Q: What does r²SCAN+SOC give for Cr7Ge in P4/mmm (intermediate pair configuration) (remark: doubtful)?
A: The density of states within about 0.4 eV of the Fermi level is 0.402 states/eV per atom, the net spin moment of the cell is 4.159 μB, the largest spin moment on one atom is 2.283 μB and the largest orbital moment on one atom, in size is 0.009 μB.

Q: What does HSEsol give for the (10-10) surface of BaCaF2 in R-3m (7.5 Å film)?
A: The calculated band gap is 0.0 eV.

Q: What does DFT-PBEsol give for the (010) surface of Tb2Fe2CSi2 in C2/m (7.8 Å film)?
A: The surface energy is 2.4 J/m2.

Q: What does DFT-HSE06 give for V substituting for Mn in theta-MnN in I4/mmm (1 in 16)?
A: The density of states within about 0.4 eV of the Fermi level is 0.181 states/eV per atom, the spin polarisation near the Fermi level is 17.03 % and the largest spin moment on one atom is 3.875 μB.